Computed values

r2SCAN predicts that triclinic Cs8Mg3Sn(SeO4)8·24H2O [P-1, #2] has a net magnetization of 0.00 Bohr magnetons per atom.
r2SCAN gives the (10-10) facet of hexagonal ThAl3 [P63/mmc, #194] a surface energy γ of 1.26 J/m².
HSE06 predicts that tetragonal ordered Mg0.5Cd0.5SnP2 [I-4, #82] has a hole Fermi surface complexity factor (HSE06) of 1.2, a m_h* in the lightest direction (HSE06) of 0.53 m₀, a largest principal hole effective mass (HSE06) of 0.62 m₀, a HSE06 minimum direct VB1–VB2 splitting near the VBM of 0.01 eV, an assured hole Fermi surface complexity factor (HSE06) of 1.2 and an assured DOS mass m_d* for holes from HSE06 of 0.68 m₀.
r2SCAN+rVV10 predicts that InGeTe3 [P-31m] has a cell volume per atom of 31.9 Å3/atom.
r2SCAN predicts that Sc2AlC MAX phase (no spin) has a density of 3.04 g cm⁻³, a cohesive energy E_c of 5.34 eV atom⁻¹ and a DOS(E_F) of 0.432 per eV per atom.
HSE06 gives orthorhombic ordered In0.5GaAl0.5O3 [Pna21, #33] a calculated minimum direct energy gap of 4.20 eV and a calculated electronic band gap E_g with SOC included of 4.20 eV.
HSE06 with spin-orbit coupling predicts that monoclinic Bi2AsS2 [C2/m, #12] has a calculated energy gap of 0.13 eV.
r2SCAN gives the (01-12) facet of trigonal K3BiAs6Se12 [P-3, #147] a surface energy γ of 0.16 J/m².
r2SCAN gives the (110) facet of monoclinic Mg16Hf7MoO32 [C2/m, #12] a surface energy γ of 1.15 J/m².
HSEsol predicts that AuScO2 [P63/mmc] has a calculated minimum direct energy gap of 2.83 eV, a calculated electronic band gap E_g with SOC included of 2.57 eV, a density of 8.45 g cm⁻³ and a decomposition energy (negative if stable) of 28 meV per atom.
r2SCAN predicts that orthorhombic ZrMoCr [Imma, #74] has a cell volume per atom of 17.2 Å3/atom.
r2SCAN gives the (211) facet of tetragonal Nb3Ga2 [P4/mbm, #127] a r²SCAN adsorption energy E_ads of molecularly adsorbed CH4 of -0.29 eV.